Simulation summary

Within DFT-HSE06, ZnTl3AsSe4 (P1) is found to have a calculated min. direct gap of 0.766 eV.